Calculations on ordered Mg0.75Zn0.25O in Pm-3m with HSEsol yield a theoretical widest gap near the Fermi level of 3.837 eV and a theoretical gap between filled and empty levels of 3.837 eV.